Computed values

Compound & Symmetry & Functional & Result \\
\hline
TiNi6Zn & P4/mmm & r2SCAN & n(Ti 3d) per atom summed over filled states 3.0; occupied Ti 3d band center relative to the Fermi level -2.74 eV; n(Ni 3d) per atom summed over filled states 8.9; occupied Ni 3d band center relative to the Fermi level -2.04 eV; n(Zn 3d) per atom summed over filled states 10; occupied Zn 3d band center relative to the Fermi level -7.27 eV \\
Sr4SbPO & I4mm, No. 107 & r2SCAN+rVV10 & n(O 2p) per atom summed over filled states 5.4; centroid of the occupied O 2p PDOS (E_VBM = 0) -3.05 eV \\
ZrCoCuAl & F-43m & r2SCAN & n(Al 3p) per atom summed over filled states 2.7; occupied Al 3p band center relative to the Fermi level -3.17 eV \\
YRhZn & Cmcm & r2SCAN & n(Y 4d) per atom summed over filled states 2.1; occupied Y 4d band center relative to the Fermi level -2.26 eV; n(Rh 4d) per atom summed over filled states 8.6; occupied Rh 4d band center relative to the Fermi level -2.38 eV; n(Zn 3d) per atom summed over filled states 10; occupied Zn 3d band center relative to the Fermi level -7.32 eV \\
tantalum niobium nickel boride (TaNbNi2B2) & Amm2, No. 38 & r2SCAN & n(B 2p) per atom summed over filled states 2.6; occupied B 2p band center relative to the Fermi level -4.86 eV \\
RbEu(SeO4)2 & C2/m, No. 12 & r2SCAN & n(Se 4p) per atom summed over filled states 1.4; centroid of the occupied Se 4p PDOS (E_VBM = 0) -5.29 eV; n(O 2p) per atom summed over filled states 4.8; centroid of the occupied O 2p PDOS (E_VBM = 0) -2.15 eV \\
orthorhombic gallium sesquiselenide & - & r2SCAN+rVV10 & n(Ga 4s) per atom summed over filled states 1.0; centroid of the occupied Ga 4s PDOS (E_VBM = 0) -7.82 eV; n(Ga 4p) per atom summed over filled states 1.7; n(Se 4p) per atom summed over filled states 4.4; centroid of the occupied Se 4p PDOS (E_VBM = 0) -3.21 eV \\
Tl3TiCl6 & P21/c & r2SCAN+U+rVV10 & n(Tl 6s) per atom summed over filled states 1.9; centroid of the occupied Tl 6s PDOS (E_VBM = 0) -4.02 eV; n(Tl 6p) per atom summed over filled states 0.8; n(Ti 3d) per atom summed over filled states 2.4; centroid of the occupied Ti 3d PDOS (E_VBM = 0) -2.53 eV; n(Cl 3p) per atom summed over filled states 5.4 \\
C24H18Cl2N4O2 & P-1, No. 2 & r2SCAN+rVV10 & n(C 2p) per atom summed over filled states 2.6; centroid of the occupied C 2p PDOS (E_VBM = 0) -5.09 eV; n(H 1s) per atom summed over filled states 0.6; centroid of the occupied H 1s PDOS (E_VBM = 0) -6.02 eV; n(O 2p) per atom summed over filled states 5.0; centroid of the occupied O 2p PDOS (E_VBM = 0) -3.94 eV \\
Sr-Au-Zn compound Sr2AuZn & P21/m, No. 11 & r2SCAN & n(Au 5d) per atom summed over filled states 9.8; occupied Au 5d band center relative to the Fermi level -4.76 eV; n(Zn 3d) per atom summed over filled states 10; occupied Zn 3d band center relative to the Fermi level -7.52 eV \\
dmitryivanovite (calcium monoaluminate) & - & r2SCAN & n(Al 3p) per atom summed over filled states 0.7; centroid of the occupied Al 3p PDOS (E_VBM = 0) -2.83 eV; n(O 2p) per atom summed over filled states 5.3; centroid of the occupied O 2p PDOS (E_VBM = 0) -1.78 eV \\
Mg-Zr-Rh-Pd compound MgZrRhPd & F-43m, No. 216 & r2SCAN & n(Zr 4d) per atom summed over filled states 3.0; occupied Zr 4d band center relative to the Fermi level -2.88 eV; n(Rh 4d) per atom summed over filled states 8.5; occupied Rh 4d band center relative to the Fermi level -2.74 eV; n(Pd 4d) per atom summed over filled states 9.3; occupied Pd 4d band center relative to the Fermi level -3.87 eV \\
In4Sn3O12 & P1 & r2SCAN & n(Sn 5p) per atom summed over filled states 0.9; centroid of the occupied Sn 5p PDOS (E_VBM = 0) -3.45 eV; n(O 2p) per atom summed over filled states 5.0; centroid of the occupied O 2p PDOS (E_VBM = 0) -2.04 eV \\
Eu-Mg-Bi compound EuMg2Bi2 & P-3m1, No. 164 & r2SCAN+rVV10 & n(Eu 5d) per atom summed over filled states 1.4; n(Eu 4f) per atom summed over filled states 7.0; centroid of the occupied Eu 4f PDOS (E_VBM = 0) -0.26 eV; n(Bi 6s) per atom summed over filled states 1.7; centroid of the occupied Bi 6s PDOS (E_VBM = 0) -11.31 eV; n(Bi 6p) per atom summed over filled states 4.5 \\
Ca2Pt4Ge3Sb & P-4m2, No. 115 & r2SCAN & n(Sb 5s) per atom summed over filled states 1.6; occupied Sb 5s band center relative to the Fermi level -10.23 eV; n(Sb 5p) per atom summed over filled states 3.5; occupied Sb 5p band center relative to the Fermi level -4.33 eV \\
Pd-Ga-Al compound Pd8Ga2Al & Immm, No. 71 & r2SCAN & n(Pd 4d) per atom summed over filled states 9.3; occupied Pd 4d band center relative to the Fermi level -2.82 eV; n(Ga 4s) per atom summed over filled states 1.2; occupied Ga 4s band center relative to the Fermi level -7.00 eV; n(Ga 4p) per atom summed over filled states 2.0; occupied Ga 4p band center relative to the Fermi level -3.66 eV \\